Computed values

hexagonal Co₂Ni₂InSb [P6̄m2, hexagonal] by GGA-PBEsol (remark: not the ground state) => mean density of states in a window of roughly ±0.2 eV centred on E_F 0.920 states/eV per atom, spin polarisation in the vicinity of the Fermi level -41.67 %, Hill shear modulus 47.95 GPa, Hill-averaged Young's modulus 130.9 GPa, elastic constant C11 236.2 GPa, elastic constant C12 156.8 GPa
hexagonal Zr₃PtCu₂Al₃ [P6̄2m, hexagonal] by GAM => mean density of states in a window of roughly ±0.2 eV centred on E_F 0.545 states/eV per atom
monoclinic Pt₃Ni₇ [C2/m, monoclinic], (100) facet, 12.8-Å-thick slab by GGA-PBEsol => mean density of states in a window of roughly ±0.2 eV centred on E_F 1.571 states/eV per atom, spin polarisation in the vicinity of the Fermi level -66.36 %, maximum local spin moment 0.851 μ_B
monoclinic FeNiSe₄ [C2/m, monoclinic] by r2SCAN+rVV10 => mean density of states in a window of roughly ±0.2 eV centred on E_F 0.521 states/eV per atom, spin polarisation in the vicinity of the Fermi level -51.42 %, maximum local spin moment 1.923 μ_B
orthorhombic TaNbMnB₄ [Imm2, orthorhombic] by r²SCAN => mean density of states in a window of roughly ±0.2 eV centred on E_F 0.242 states/eV per atom, spin polarisation in the vicinity of the Fermi level -13.42 %, maximum local spin moment 2.719 μ_B
tetragonal BaRh₂GaAs [I4mm, tetragonal], (100) facet, 6.3-Å-thick slab by r2SCAN+SOC => mean density of states in a window of roughly ±0.2 eV centred on E_F 0.665 states/eV per atom
monoclinic Ti₂Sn₂SSe₇ [Cm, monoclinic], two-dimensional crystal, 2-layer stack by r2SCAN+D3(BJ) => mean density of states in a window of roughly ±0.2 eV centred on E_F 0.184 states/eV per atom
YRhSb [F-43m], (110) surface, 4.6 Å film by GGA-PBEsol => mean density of states in a window of roughly ±0.2 eV centred on E_F 0.800 states/eV per atom
tetragonal LaIr₂Ga₂ [P4/nmm, tetragonal], (100) facet, 6.4-Å-thick slab by MS-PBEl => mean density of states in a window of roughly ±0.2 eV centred on E_F 0.588 states/eV per atom
hexagonal Ti₃Ir₂NiGa₃ [P6̄2m, hexagonal] by HLE17 => mean density of states in a window of roughly ±0.2 eV centred on E_F 0.475 states/eV per atom
CsCl-type ErZn by SOGGA => mean density of states in a window of roughly ±0.2 eV centred on E_F 2.805 states/eV per atom, ⟨v_F⟩ 1.048 10⁵ m/s, spin polarisation in the vicinity of the Fermi level -77.30 %, maximum local spin moment 2.450 μ_B
PtFeO2 [R-3m], (11-20) surface, 4.2 Å film by GGA-PBEsol => mean density of states in a window of roughly ±0.2 eV centred on E_F 0.623 states/eV per atom, spin polarisation in the vicinity of the Fermi level 12.98 %, maximum local spin moment 2.916 μ_B
tetragonal Ni₃CuAl₂ [P4/mmm, tetragonal], (110) facet, 8.2-Å-thick slab by MS-B86bl => mean density of states in a window of roughly ±0.2 eV centred on E_F 0.508 states/eV per atom
LaYCu₂Si₂, (112̄0)-oriented slab, around 8 Å in thickness, indices relative to the ordered structure's axes by r²SCAN => mean density of states in a window of roughly ±0.2 eV centred on E_F 0.318 states/eV per atom
tetragonal FePd₂Zn [P4/mmm, tetragonal], (110) facet, 3.9-Å-thick slab by WC => mean density of states in a window of roughly ±0.2 eV centred on E_F 0.812 states/eV per atom, spin polarisation in the vicinity of the Fermi level -62.62 %, maximum local spin moment 3.182 μ_B
orthorhombic MnCoO₄ [Imma, orthorhombic], (110) facet, 4.0-Å-thick slab by DFT-LDA => mean density of states in a window of roughly ±0.2 eV centred on E_F 0.801 states/eV per atom, spin polarisation in the vicinity of the Fermi level 67.54 %, maximum local spin moment 2.207 μ_B
BaInP, (100)-oriented slab, ~8 Å thick, indexed on the ordered crystal's axes, outermost Ba replaced by Sr by GGA-PBEsol (remark: doubtful) => mean density of states in a window of roughly ±0.2 eV centred on E_F 0.312 states/eV per atom
tetragonal CaRhGa₃ [I4mm, tetragonal], (100) facet, 6.3-Å-thick slab by optB88-vdW => mean density of states in a window of roughly ±0.2 eV centred on E_F 0.646 states/eV per atom
V₅GaAl₂, (100)-oriented slab, thickness ≈ 9 Å, indexed as {110} in the underlying tetragonal cell, Zn substituted for the outermost Al by GGA-PBEsol => mean density of states in a window of roughly ±0.2 eV centred on E_F 0.878 states/eV per atom
cubic YRhPdIn [F4̄3m, cubic], (110) facet, 9.4-Å-thick slab by MGGAC => mean density of states in a window of roughly ±0.2 eV centred on E_F 0.527 states/eV per atom
trigonal CoAg [P3m1, trigonal] by HSE => mean density of states in a window of roughly ±0.2 eV centred on E_F 0.218 states/eV per atom, spin polarisation in the vicinity of the Fermi level -2.79 %, maximum local spin moment 2.225 μ_B
tetragonal Sc₂S [P4/nmm, tetragonal], (110) facet, 10.2-Å-thick slab by HSE => mean density of states in a window of roughly ±0.2 eV centred on E_F 0.469 states/eV per atom
monoclinic Fe₂Co₂Al₇ [C2/m, monoclinic], (100) facet, 8.9-Å-thick slab by HSE => mean density of states in a window of roughly ±0.2 eV centred on E_F 0.157 states/eV per atom, maximum local spin moment 3.268 μ_B
tetragonal IrNi₅Zn₄ [P4/mmm, tetragonal], (110) facet, 5.6-Å-thick slab by r²SCAN => mean density of states in a window of roughly ±0.2 eV centred on E_F 0.773 states/eV per atom